Simulation summary

1. LaCu$_4$Zn$_8$ (#139): r2SCAN meta-GGA states at the Fermi level 0.43 per eV per atom